Calculated properties

Crystal; Functional; Result
oxygen adlayer formed by exposing W(110) to 30 langmuirs of O2 at 400 K; PET-MAD (a learned potential); "adsorption energy of the last O atoms added -4.42 eV; average O adsorption energy -4.78 eV"
O* on strained Sc(0001) (ε = -4.5%); PET-MAD (a learned potential); "O adsorption energy at 1/4 ML coverage -7.43 eV; E_ads(O) from 1/4 to 1/2 ML -7.09 eV; energy of adsorption of additional oxygen from 1/2 up to 1 monolayer coverage -7.07 eV; perpendicular O–substrate stretch at θ = 1/4 ML 423 1/cm"
in-film Sn-on-Si substitution with 4 Ti and 3 Si neighbours at the a-Ti0.50Si0.50-on-Si contact (site 10, wide sample 10); a tunnelling model on HSE06+SOC; log10 of the specific contact resistance in Ω cm² -9.00
phosphorus migrating across linkage 29 (Si²⁺-O-Si⁴⁺, bond angle of 160 degrees) at the interface between Si(001) and SiO2 (model B, system charge +1); HSE06; "defect formation energy relative to the atom in c-Si and an equally charged host 3.35 eV; site energy difference (final site minus initial site) 0.442 eV; activation energy for migration 1.40 eV"
Σ3(111) Cu grain boundary doped with C at interstitial position 2, with one vacancy on the large-volume Cu site and one on the small-volume Cu site (3-fold cell); PET-MAD (a learned potential); "segregation energy per point defect -0.201 eV; specific grain-boundary energy 1.73 J m⁻²; grain-boundary free volume 1.15 Å"
O* on strained Y(0001) (ε = -4%); PET-MAD (a learned potential); "O adsorption energy at 1/4 ML coverage -7.21 eV; E_ads(O) from 1/4 to 1/2 ML -7.06 eV; energy of adsorption of additional oxygen from 1/2 up to 1 monolayer coverage -7.32 eV; perpendicular O–substrate stretch at θ = 1/4 ML 371 1/cm"
O hopping along Si²⁺-BH(for O)-Si⁴⁺ at a thick Si(001)/SiO2 interface, model F (across 28: Si-O-Si 167°); PET-MAD (a learned potential); "site energy difference (final site minus initial site) -0.480 eV; activation energy for migration 1.80 eV"
O* on strained Pt(111) (ε = -1%); BEEF-vdW (Quantum ESPRESSO, free layers: 2, k points: 12, layers: 4); "O adsorption energy at 1/4 ML coverage -0.891 eV; E_ads(O) from 1/4 to 1/2 ML -0.336 eV; ΔWF at 1/4 ML coverage 0.16 eV; perpendicular O–substrate stretch at θ = 1/4 ML 448 1/cm"
Sb substituting for Si in plane 4 (site 1, 4 Si neighbors) at the a-Ni0.50Si0.50/Si interface, sample 1; r²SCAN; "volume expansion caused by the dopant 7.24 Å^3; energy change remaining after removal of the dopant 0.0014 eV; absolute residual ΔV after dopant removal 0.067 Å^3"
O2 on an O-precovered W monolayer on Re(0001) (1/4 ML O); PET-MAD (a learned potential, free layers: 2, layers: 4); "O2 dissociation barrier height 0.00 eV; ΔE for dissociative adsorption of O2 -10.5 eV"
Σ5(310) W GB with Si_i at site 1; PET-MAD (a learned potential); "segregation energy per point defect -2.04 eV; grain-boundary free volume 0.800 Å"
oxygen diffusion via Si⁰–Si²⁺–CH2, with CH2 on one O site, in SiO2/Si(001) interface model A (entry 10: d(Si–Si) = 2.37 Å, ∠Si–O–Si = 138°); PET-MAD (a learned potential); "site energy difference (final site minus initial site) 1.75 eV; activation energy for migration 4.29 eV"